Ti3NbSi2 (Cmmm) by PET-OMat-S (machine-learned potential) -> shear modulus (VRH average) 90.75 GPa, isotropic Young's modulus in the Voigt–Reuss–Hill (VRH) scheme 226.5 GPa, maximum phonon frequency at Γ (simulation cell) 427.2 cm^-1, ΔE relative to the Fmm2 configuration 7.259 meV/atom, Hill-averaged Poisson ratio 0.248, longitudinal wave speed cL in a polycrystal 7.282 km/s